Simulation summary

Compound  Case  Method  Remark  Result
amorphous In-Ga oxide (In:Ga = 1:2)  Ga atom (bonded to 4 O at 1.83 to 1.98 Å), defect-free, quenched sample 2  HSE06 on r²SCAN geometries  such values missed their lab check; a learned potential made the glass  quadrupole coupling C_Q of ⁷¹Ga 28.9 MHz
ZB gallium monoarsenide  magnesium incorporated on the gallium sublattice (Mg$_\text{Ga}$), with the pure elements as reservoirs  HSE06  not checked against measurements  formation energy with Fermi level in mid gap 0.17 eV; most stable charge with Fermi level in mid gap -1 e; formation energy with Fermi level at valence band top (charge -1) 0.85 eV
copper in place of an tantalum atom in amorphous Ta$_{50}$C$_{25}$N$_{25}$  mean over sites  RPBE on r²SCAN geometries  not checked against measurements; a learned potential made the glass; some hops differ from the host atom's; only 2 sites gave a value; sites were chosen for an easy hop of the host's atom  binding energy to a neighbouring Ta vacancy (positive if they attract) 0.06 eV
W(110) with a terrace F coverage of 3.5 nm⁻²  etch step *WOF3 + *F → WOF4(g) (the W is an adatom, and takes F from the terrace), 1.13 nm² cell  transition-state theory on r²SCAN+rVV10  not checked against measurements; a higher saddle may lie on the way; the products lie above the transition state  log10 of the rate constant of crossing the barrier in s⁻¹ (25 °C) -3.8; log10 of the rate constant of crossing the barrier in s⁻¹ (250 °C) 3.2; log10 of the rate constant of crossing the barrier in s⁻¹ (600 °C) 6.8